Computed values

Crystal, Case, Functional, Remark, Solution energy (taking up rock-salt BaO and giving off monoclinic HfO2) [eV per Ba], Absolute value of the change in the vacuum potential jump on dopant incorporation [eV]
freestanding (101)-oriented tetragonal HfO2 (P42/nmc) thin film with a thickness of 6 cation layers, "1 Ba on Hf sites and 1 O vacancy per 45 Å² cell, dopants in the innermost layers, clean surfaces, indices of the 3.6 × 3.6 × 5.2 Å bulk cell", PBEsol on r2SCAN+rVV10 geometries, not checked against measurements; includes the doped film's leaving its phase, 0.005, 0.11